Computed values

Crystal & Case & Functional & Remark & Bond length V-O [Å] & Shortest bond length V-Cl [Å] & Longest bond length V-Cl [Å] & Shortest bond length V-O (to the surface) [Å] & Longest bond length V-O (to the surface) [Å] & Height above the adsorbate-free surface's top heavy atom [Å] \\
\hline
α-cristobalite SiO2(101) with 4.9 single silanols per nm² & V atom (in Cl2HOV; bonded to O and 2 Cl, and to 2 O of the surface) of the adsorbed product of the step O-VCl3* + H2O + H2O → O-VCl2(OH)* + HCl + H2O (earlier: VCl4 binds at O-H and loses Cl as HCl), coverage 0.61 per nm² & r2SCAN+rVV10 & the product may have lower forms & 1.82 & 2.20 & 2.22 & 1.73 & 2.25 & 1.0 \\